Calculated properties

- surface reaction CH$_3$C(C)C(C)CH$_2$* + O* ⟶ CH$_3$C(C)C(C)CH* + OH* on the Ru(10$\bar{1}$1) slab: RPBE//rev-vdW-DF2 (remark: not checked against measurements) reaction energy with each species adsorbed separately 0.72 eV
- bond scission of adsorbed CH$_3$NH that gives CH$_3$N* and H* on molybdenum (110): rev-vdW-DF2 (remark: not checked against measurements) reaction energy with each species adsorbed separately -1.03 eV
- α-cristobalite SiO$_2$(101) with single silanols (one OH per surface Si) at 4.9 per nm², reaction O-Hf(NEtMe)3* + H → O-Hf(NEtMe)2* + HNEtMe (ligand's removal by a hydrogen atom; following O-H* + Hf(NEtMe)4 → O-Hf(NEtMe)3* + HNEtMe; the grafted Hf is bonded to one O and one OH of the surface), 1.63 nm² cell: r²SCAN+rVV10 (remark: not checked against measurements) energy of reaction between isolated reactants and isolated products 0.19 eV